Simulation summary

Compound; Symmetry; Method; Lowest optical phonon at the zone centre (negative if imaginary) [cm⁻¹]
Hf3TiAs4 (hafnium titanium arsenide); P3m1; DFT (PBEsol); 81.02
Hg5S2Te3; I-4m2; DFT (PBEsol); 12.99
SnCd2GeAs4; I-42m; PET-OMat-S (machine-learned potential); 41.70
Ti2MoNi; P4/mmm; DFT (PBEsol); 114.6
CrCoS2Br2; P21/m; rev-vdW-DF2; 55.84
InNb4C2P; P-6m2; DFT (PBEsol); 76.72
ZrMoO4 (zirconium molybdenum oxide); Cmmm; DFT (PBEsol); 121.5
Ca2ZrO4 (calcium zirconium oxide); Pbam; rigid-ion Morse (force field); 94.03
KAuCl2; C2/m; r2SCAN meta-GGA; 79.45
MgBeCd2Te4 (magnesium beryllium cadmium telluride); Cm; PET-OMat-S (machine-learned potential); 30.87
PdAuCuSn2 intermetallic; P3m1; DFT (PBEsol); 37.40
Sc6MoAs2; P-62m; PET-OMAD-S (machine-learned potential); 87.43
BaCF; C2/m; DFT (PBEsol); 54.19
Fe2Pd6Ag; C2/m; EAM (force field); 73.40
Ta3Nb4 intermetallic; I4/mmm; SevenNet-l3i5 (machine-learned potential); 39.66
Hf2Mn3Ga intermetallic; P63/mmc; DFT (PBEsol); 77.92
Mg5La2Y intermetallic; I4/mmm; PET-MAD-S 1.6 (machine-learned potential); 69.67
TaNb2Ge6 (tantalum niobium germanide); C222; MACE-MPA-0 (machine-learned potential); 106.2
PdAu3Sn6 intermetallic; P3m1; DFT (PBEsol); 26.46
HgZn2Se2Te; P3m1; Stillinger-Weber (force field); 40.76
TiTaNb; I4mm; DFT (PBEsol); 147.1
Sc4ZrAg5 intermetallic; P4/mmm; PET-OMat-S (machine-learned potential); 46.83
CoPt2Al4; R-3m; PET-OMat-S (machine-learned potential); 80.21
Hg2MgSeTe2; Cm; DFT (PBEsol); 22.79